Computed values

PET-OMat-S (machine-learned potential) run on TaNb6Mo2 in C2/m, (001) surface, 9.2 Å film finished: surface energy per unit area = 2.3 J/m2